We ran a relaxation time of 10 fs in r²SCAN with spin-orbit coupling on kesterite-type Cu₂ZnSnSe₄ and found that its maximum n-type power factor at 600 K (τ = 10 fs) is 11.9 μW/(cm K²) and its p-type PF_max (600 K, τ = 10 fs) is 41.6 μW/(cm K²).
When Cs₂KInCl₆ (Fm3̄m, #225) is calculated with rev-vdW-DF2, the volumetric mass density is 3.23 g/cm³ and the decomposition energy (negative if stable) is 5 meV/atom.
When PdTe (P6₃/mmc, #194) is calculated with GGA-PBEsol, the net spin moment is 0.00 Bohr magnetons per atom.
We ran isotropic Eliashberg theory in PBEsol on AcTc₄Ge₂ (Cmmm, #65) and found that its superconducting critical temperature T_c from the isotropic Eliashberg equations is 1.0 K.
We ran r²SCAN, for the best-conducting or the mean polarisation on YPtIn₂ (Cmcm, #63) and found that its lowest plasmon energy (best-conducting or mean polarization) is 12.64 eV.
We ran r²SCAN with independent particles and HSE06's gap on Ag3B6O10I (R3m) (gap: HSE06, wavelength: 532, thickness: 500) and found that its ion-clamped dielectric constant within the independent-particle approximation (IPA) is 3.43.
When La₂Ni₄GeP₃ (P4mm, #99) is calculated with r²SCAN, the volume is 15.9 Å3/atom.
We ran linear response in PBEsol on BaAuSn₃ (P4/nmm, #129) and found that its λ_ep is 0.40.
When InSCl (Pmmn) is calculated with r²SCAN, the E_f is -1.03 eV atom⁻¹.
When MgAuGe (F4̄3m, #216) is calculated with GGA-PBE, the net spin moment is 0.00 Bohr magnetons per atom.
When LiMgAsO₄ (Pnma, #62) is calculated with HSE, the calculated bandgap is 5.85 eV.
We ran HSE on ordered Hg₂AsBr₀.₅Cl₀.₅ (Pmma, #51) and found that its calculated E_g (direct) is 1.15 eV.